{"compound": "ordered ScTe₀.₅Se₀.₅", "space_group": "R-3m", "system": "neutral Te vacancy defect (Vac(Te)), cell size N_atoms = 28", "method": "r2SCAN", "mean outward shift of the defect site's first shell of neighbours [Å]": -0.079, "largest shift of a host atom [Å]": 0.092}
{"compound": "Cu₃InO₂", "space_group": "Pccm", "system": "neutral Cu on the In site (Cu(In)), cell size N_atoms = 24", "method": "r2SCAN", "mean outward shift of the defect site's first shell of neighbours [Å]": -0.398, "largest shift of a host atom [Å]": 0.436}